First-principles data

With GGA-PBE, we obtain for FeCoSn2 in P6/mmm a magnetic moment per atom of 0.43 Bohr magnetons per atom.

With DFT-LDA, we obtain for MoNiSi in F-43m a magnetic moment per atom of 0.35 Bohr magnetons per atom.

With AM05, we obtain for MnZnSe2 in P3m1 ((11-20) in-plane biaxial strain of -2.4%, no out-of-plane cell relaxation) a magnetic moment per atom of 1.25 Bohr magnetons per atom.

Calculations on Ni7SnO12 in R-3 with r²SCAN yield a magnetic moment per atom of 0.40 Bohr magnetons per atom.

Calculations on BVSe4 in Cmmm (at p = 15 GPa) with r²SCAN yield a magnetic moment per atom of 0.08 Bohr magnetons per atom.

With RPBE, we obtain for an isolated sheet of VSTe a magnetic moment per atom of 0.39 Bohr magnetons per atom.

Calculations on Fe2PCl in P4mm (on the lattice of Mn2PCl) with DFT-LDA yield a magnetic moment per atom of 0.00 Bohr magnetons per atom.

Calculations on Ag3CdNiSe4 in P-43m with r²SCAN+rVV10 yield a magnetic moment per atom of 0.14 Bohr magnetons per atom.